Computed values

Crystal & Symmetry & Theory & Result \\
\hline
Ru3Ir & Pmm2 & r²SCAN & Im ε_inter at ħω = 3 eV 33; Im ε_inter at ħω = 5 eV 8.9 \\
Cs2NpSe2Br2 & I4/mmm & r2SCAN+rVV10 & effective mass of holes in the a–b plane 0.45 m₀ \\
ScNi4Sb & F-43m & r²SCAN & average QTAIM charge of Sc 1.57 e; average QTAIM charge of Ni -0.36 e; average QTAIM charge of Sb -0.12 e \\
C14H12BF2NO2 & Cc & r2SCAN+rVV10 shifted to the HSE06 gap & calculated absorption onset energy minus bandgap 0.01 eV; lowest photon energy with direct absorption coefficient α_dir ≥ 10 μm⁻¹ 2.98 eV; direct optical absorption coefficient α at λ = 589 nm 0.00 per μm; ideal solar cell efficiency η (thickness L = 0.5 μm, direct absorption) 4.1 % \\